| compound | system | method | remark | formation energy (charge +2) [eV] |
|---|---|---|---|---|
| self-trapped-hole peroxide state (q = +2) in amorphous Ga2O3 | on atoms within a few Å of an O site of the highest valence state, which started with Ga bonds of 1.80, 1.87 and 2.13 Å, for E_C − E_F = 0, perfect film taken as zero | DFT-HSE06 | a learned potential made the glass; not checked against measurements, and a related check on crystals missed; one site in one model | 5.34 |